First-principles data

With PET-OMAD-S (machine-learned potential), we obtain for Ag2Ta2Se5S (Cm, monoclinic) (+1% uniaxial strain along [010]) a V/N of 20.2 Å^3/atom. Calculations on K2SiAsP (Ima2, orthorhombic) (-1.6% uniaxial strain along [001]) with MACE-MPA-0 (machine-learned potential) yield a V/N of 28.5 Å^3/atom. With PET-OMat-S+D3(BJ) (machine-learned potential), we obtain for Ga2AlSb3 (Cm, monoclinic) a V/N of 28.9 Å^3/atom. With rVV10, we obtain for tritin octafluoride (Sn3F8) (P21/c, monoclinic) a V/N of 15.7 Å^3/atom.